Crystal & Space group & Functional & Nearest neighbours (Ti–Cl) [Å] & Nearest neighbours (Ti–I) [Å] & Nearest neighbours (Tl–I) [Å] \\
\hline
Tl2TiI2Cl4 & I4/mmm & r2SCAN+rVV10 & 2.32 & 2.79 & 3.53 \\